First-principles data

InGaZnO4 (amorphous, low density, 4.75 g/cm³), Zn atom (bonded to 4 O; to 3 O without the defect; 2.45 Å from the defect) at interstitial H (charge -1; as a hydroxyl; nearest metals Zn at 2.4 Å, In at 2.7 Å, Ga at 3.0 Å, Zn at 3.4 Å and Zn at 4.0 Å) by r2SCAN (remark: such values missed their lab check; a learned potential made the glass; metals trap two of the electrons, and in HSE06 such forms are almost never as stable as charge +1; includes a lasting rearrangement of the glass) => C_Q(⁶⁷Zn) 45.8 MHz, ηQ 0.32